First-principles data

SOGGA11 gives a neutral vacancy on the Ni sublattice (VNi) in Ni3Sc2Si (P63/mmc) (36-atom supercell, referenced to the pure elements) (remark: doubtful: it includes the strain energy of another functional's geometry) a defect formation enthalpy ΔHf of 1.87 eV.

r2SCAN+SOC gives neutral In on the Zr site (InZr) in InAg2Zr (P4mm) (32-atom supercell, referenced to the pure elements) (remark: doubtful: it includes the strain energy of another functional's geometry) a defect formation enthalpy ΔHf of 0.04 eV.

r2SCAN gives a neutral Si-on-Ga antisite in V5Ga2Si (Fmmm) (32-atom cell, from the pure elements) a defect formation enthalpy ΔHf of -1.10 eV.

LDA predicts that a neutral Zn vacancy (site 1 of 2) in MgCdZn2Te4 (Pm) (32-atom cell, from the pure elements) (remark: doubtful: it includes the strain energy of another functional's geometry) has a defect formation enthalpy ΔHf of 2.51 eV.

r2SCAN+rVV10 predicts that a neutral vacancy on the Y sublattice (VY) (site 2 of 2) in NiYB4 (I4/mmm) (24-atom supercell, referenced to the pure elements) has a defect formation enthalpy ΔHf of 5.41 eV.

PBEsol predicts that neutral H at an interstitial site (H_i) in BiMnNa (P4/nmm) (24-atom supercell, referenced to the pure elements) has a defect formation enthalpy ΔHf of 0.38 eV.

HSE06 gives a neutral Au-on-In antisite in Ca3AuIn3Ge2 (P31m) (27-atom cell, from the pure elements) (remark: doubtful: it includes the strain energy of another functional's geometry) a defect formation enthalpy ΔHf of -0.15 eV.

HSE06 gives a neutral B interstitial in Y6Zn5Sn (Immm) (24-atom cell, from the pure elements) (remark: doubtful: it includes the strain energy of another functional's geometry) a defect formation enthalpy ΔHf of 1.22 eV.

MACE-MPA-0 (machine-learned potential) predicts that a neutral vacancy on the Si sublattice (VSi) (site 2 of 3) in NiPt3Zr2Si4 (P-4m2) (40-atom supercell, referenced to the pure elements) has a defect formation enthalpy ΔHf of 0.89 eV.

PBEsol predicts that a neutral vacancy on the As sublattice (VAs) (site 7 of 8) in Al4Ga3InAs8 (Pm) (64-atom supercell, referenced to the pure elements) has a defect formation enthalpy ΔHf of 2.91 eV.

PBEsol gives a neutral native Al interstitial (Al_i) in Al2GaY8 (P-1) (33-atom supercell, referenced to the pure elements) a defect formation enthalpy ΔHf of 0.05 eV.

r2SCAN gives a neutral vacancy on the Ni sublattice (VNi) (site 2 of 5) in GaNi14W (P4/mmm) (32-atom supercell, referenced to the pure elements) a defect formation enthalpy ΔHf of 1.19 eV.

AM05 predicts that a neutral vacancy on the Cd sublattice (VCd) (site 6 of 6) in ordered CdS0.5Se0.5 (Pmm2) (32-atom supercell, referenced to the pure elements) (remark: doubtful: it includes the strain energy of another functional's geometry) has a defect formation enthalpy ΔHf of 3.40 eV.

HSE06 gives a neutral Te vacancy (next to 5 Pb and 1 Sr) in SrPb3Te4 (Cmmm) (32-atom cell, from the pure elements) (remark: doubtful: it includes the strain energy of another functional's geometry) a defect formation enthalpy ΔHf of 2.65 eV.

optB88-vdW predicts that neutral H at an interstitial site (H_i) in TiBaN2 (P4/nmm) (32-atom supercell, referenced to the pure elements) (remark: doubtful: it includes the strain energy of another functional's geometry) has a defect formation enthalpy ΔHf of 0.77 eV.

HSE06 predicts that a neutral Ta-on-Hf antisite in HfTaB4 (P6/mmm) (54-atom cell, from the pure elements) (remark: doubtful: it includes the strain energy of another functional's geometry) has a defect formation enthalpy ΔHf of 1.24 eV.